Calculated properties

formula & space group & system & method & magnetic moment per atom [μB/atom] \\
\hline
MgNbCo$_{2}$ & Fm$\bar{3}$m & (110) slab, thickness t = 4.2 Å & LDA & 0.00 \\